First-principles data

gaseous RuI, name: ruthenium monoiodide
functional: PBE0-D3(BJ)//ωB97X-D3(BJ)
remark: not checked against measurements; probably a little low, as the bonds to iodine come out too short
EA_v: 1.42 eV

gaseous MnO3Cl, name: chlorotrioxomanganese
functional: ωB97M-V//ωB97X-D3(BJ)
remark: not checked against measurements; unsure, as CCSD(T) disagrees; the double hybrid and the other functionals disagree
EA_v: 3.81 eV
EA_adiab: 4.11 eV